Q: What does r2SCAN give for lithium neptunium hafnium oxide (Li2NpHfO6) (No. 14)?
A: The electron density of states mass is 7.9 m_e, the effective density of conduction states at 300 K is 5.5e+20 per cm³, the distance to the next conduction band of its spin is 0.00 eV, the hole density of states mass is 42 m_e, the effective density of valence states at 300 K is 6.8e+21 per cm³ and the distance to the next valence band of its spin is 0.00 eV.

Q: What does r2SCAN give for Al5As3Se3 (No. 25)?
A: The electron density of states mass is 0.58 m_e, the effective density of conduction states at 300 K is 1.1e+19 per cm³, the distance to the next conduction band is 0.02 eV, the hole mass is 1.1 m_e, the hole density of states mass is 2.6 m_e and the effective density of valence states at 300 K is 1e+20 per cm³.

Q: What does r2SCAN give for Ba7H12Br2 (No. 174)?
A: The electron density of states mass is 4.6 m_e, the effective density of conduction states at 300 K is 2.4e+20 per cm³, the distance to the next conduction band is 0.02 eV, the hole mass is 2.9 m_e, the hole density of states mass is 6.0 m_e and the effective density of valence states at 300 K is 3.6e+20 per cm³.

Q: What does r2SCAN+rVV10 give for NH4GaF4 (No. 140)?
A: The electron density of states mass is 0.52 m_e, the effective density of conduction states at 300 K is 9.3e+18 per cm³, the distance to the next conduction band is 3.00 eV, the hole mass is 6.5 m_e, the hole density of states mass is 8.4 m_e and the effective density of valence states at 300 K is 6.1e+20 per cm³.

Q: What does r2SCAN give for Rb4H4Te2O10·10H2O (No. 2)?
A: The electron density of states mass is 0.84 m_e, the effective density of conduction states at 300 K is 1.9e+19 per cm³, the distance to the next conduction band is 1.30 eV, the hole density of states mass is 18 m_e, the effective density of valence states at 300 K is 1.9e+21 per cm³ and the distance to the next valence band is 0.03 eV.

Task: estimate the r2SCAN+U result for FeH2P3O10 (No. 14).
Answer: electron density of states mass 37 m_e, effective density of conduction states at 300 K 5.7e+21 per cm³, distance to the next conduction band of its spin 0.00 eV, hole mass 15 m_e, hole density of states mass 10 m_e and effective density of valence states at 300 K 8.3e+20 per cm³

Q: What does r2SCAN+U give for LiBa4U3O12 (Im-3m)?
A: The electron density of states mass is 10 m_e, the effective density of conduction states at 300 K is 8e+20 per cm³, the distance to the next conduction band of its spin is 0.00 eV, the hole density of states mass is 45 m_e, the effective density of valence states at 300 K is 7.7e+21 per cm³ and the distance to the next valence band of its spin is 0.00 eV.

Q: What does r2SCAN give for tantalum vanadium cobalt germanide (TaVCo2Ge2) (No. 6)?
A: The electron density of states mass is 0.53 m_e, the effective density of conduction states at 300 K is 9.8e+18 per cm³, the distance to the next conduction band is 0.11 eV, the hole mass is 1.4 m_e, the hole density of states mass is 2.5 m_e and the effective density of valence states at 300 K is 9.8e+19 per cm³.

Q: What does r2SCAN give for bismuth magnesium tantalum oxide (BiMgTaO5) (No. 61)?
A: The electron density of states mass is 1.0 m_e, the effective density of conduction states at 300 K is 2.5e+19 per cm³, the distance to the next conduction band is 0.04 eV, the hole mass is 2.3 m_e, the hole density of states mass is 3.3 m_e and the effective density of valence states at 300 K is 1.5e+20 per cm³.

Q: What does r2SCAN+rVV10 give for thallium calcium iodide (TlCaI3) (No. 63)?
A: The electron density of states mass is 0.56 m_e, the effective density of conduction states at 300 K is 1.1e+19 per cm³, the distance to the next conduction band is 0.31 eV, the hole mass is 1.7 m_e, the hole density of states mass is 4.2 m_e and the effective density of valence states at 300 K is 2.2e+20 per cm³.

Q: What does r2SCAN give for CmHO (No. 216)?
A: The electron density of states mass is 2.0 m_e, the effective density of conduction states at 300 K is 7.3e+19 per cm³, the distance to the next conduction band of its spin is 0.07 eV, the hole mass is 2.4 m_e, the hole density of states mass is 7.8 m_e and the effective density of valence states at 300 K is 5.4e+20 per cm³.

Task: estimate the r2SCAN+rVV10 result for YHBr2 (No. 160).
Answer: electron density of states mass 5.0 m_e, effective density of conduction states at 300 K 2.8e+20 per cm³, distance to the next conduction band 0.19 eV, hole mass 1.3 m_e, hole density of states mass 1.6 m_e and effective density of valence states at 300 K 5.1e+19 per cm³

Q: What does r2SCAN give for copper mercury aluminum sulfide (CuHg2AlS4) (No. 82)?
A: The electron density of states mass is 0.12 m_e, the effective density of conduction states at 300 K is 9.9e+17 per cm³, the distance to the next conduction band is 1.67 eV, the hole mass is 1.2 m_e, the hole density of states mass is 2.3 m_e and the effective density of valence states at 300 K is 8.6e+19 per cm³.

Q: What does r2SCAN+rVV10 give for cesium lead chloride (Cs6PbCl8) (No. 148)?
A: The electron density of states mass is 4.9 m_e, the effective density of conduction states at 300 K is 2.7e+20 per cm³, the distance to the next conduction band is 0.05 eV, the hole mass is 15 m_e, the hole density of states mass is 11 m_e and the effective density of valence states at 300 K is 8.6e+20 per cm³.

Task: estimate the r2SCAN result for CuB4O7 (No. 63).
Answer: electron density of states mass 9.0 m_e, effective density of conduction states at 300 K 6.8e+20 per cm³, distance to the next conduction band of its spin 0.07 eV, hole mass 8.6 m_e, hole density of states mass 10 m_e and effective density of valence states at 300 K 8.4e+20 per cm³

Q: What does r2SCAN+U give for Mn3O2F4 (C2/m)?
A: The electron density of states mass is 8.5 m_e, the effective density of conduction states at 300 K is 6.3e+20 per cm³, the distance to the next conduction band of its spin is 0.09 eV, the hole mass is 5.0 m_e, the hole density of states mass is 5.5 m_e and the effective density of valence states at 300 K is 3.2e+20 per cm³.

Q: What does r2SCAN+U give for Ni2AgIO6 (No. 146)?
A: The electron density of states mass is 0.37 m_e, the effective density of conduction states at 300 K is 5.8e+18 per cm³, the distance to the next conduction band of its spin is 1.92 eV, the distance to the conduction bottom of the other spin is 0.00 eV, the hole mass is 7.5 m_e and the hole density of states mass is 14 m_e.

Q: What does r2SCAN give for PbP6N12H4 (Fmm2)?
A: The electron density of states mass is 2.9 m_e, the effective density of conduction states at 300 K is 1.2e+20 per cm³, the distance to the next conduction band is 0.21 eV, the hole mass is 3.0 m_e, the hole density of states mass is 3.7 m_e and the effective density of valence states at 300 K is 1.8e+20 per cm³.

Task: estimate the r2SCAN+rVV10 result for defect chalcopyrite In2HgSe4.
Answer: electron density of states mass 0.12 m_e, effective density of conduction states at 300 K 1e+18 per cm³, distance to the next conduction band 1.79 eV, hole mass 0.64 m_e, hole density of states mass 1.4 m_e and effective density of valence states at 300 K 4e+19 per cm³

Q: What does r2SCAN give for calcium iridium fluoride (CaIrF6) (No. 12)?
A: The electron density of states mass is 34 m_e, the effective density of conduction states at 300 K is 4.9e+21 per cm³, the distance to the next conduction band of its spin is 2.56 eV, the hole mass is 19 m_e, the hole density of states mass is 14 m_e and the effective density of valence states at 300 K is 1.3e+21 per cm³.

Task: estimate the r2SCAN result for lutetium fluoride (LuF3) (No. 221).
Answer: electron density of states mass 0.63 m_e, effective density of conduction states at 300 K 1.2e+19 per cm³, distance to the next conduction band 1.47 eV, hole mass 3.3 m_e, hole density of states mass 12 m_e and effective density of valence states at 300 K 1.1e+21 per cm³

Q: What does r2SCAN+rVV10 give for SnI4 (P-43m)?
A: The electron density of states mass is 0.41 m_e, the effective density of conduction states at 300 K is 6.6e+18 per cm³, the distance to the next conduction band is 2.76 eV, the hole mass is 1.6 m_e, the hole density of states mass is 7.5 m_e and the effective density of valence states at 300 K is 5.1e+20 per cm³.

Q: What does r2SCAN+rVV10 give for ordered GaSn0.5Ge0.5S3 (No. 43)?
A: The electron density of states mass is 2.1 m_e, the effective density of conduction states at 300 K is 7.5e+19 per cm³, the distance to the next conduction band is 0.00 eV, the hole mass is 1.9 m_e, the hole density of states mass is 2.7 m_e and the effective density of valence states at 300 K is 1.1e+20 per cm³.

Task: estimate the r2SCAN+rVV10 result for potassium sodium copper bromide (KNaCuBr4) (No. 2).
Answer: electron density of states mass 6.6 m_e, effective density of conduction states at 300 K 4.3e+20 per cm³, distance to the next conduction band of its spin 0.01 eV, hole mass 10 m_e, hole density of states mass 7.6 m_e and effective density of valence states at 300 K 5.3e+20 per cm³